Within hybrid DFT (HSE06), TaPd (space group P4/nmm) (-1.5% biaxial strain in the (001) plane) is found to have a lowest optical phonon at the zone centre (negative if imaginary) of 139.0 cm⁻¹.

VOsPt2 (space group P4/mmm) was studied in PET-OMat-S (machine-learned potential), where its lowest optical phonon at the zone centre (negative if imaginary) equals 82.78 cm⁻¹.